| Crystal | Theory | Remark | Energy of formation [eV] |
|---|---|---|---|
| threefold-coordinated oxygen vacancy in HfO2 at Δμ(O) = −3.7 eV | HSE06 | Fermi level 2 eV below the conduction edge | 2.53 |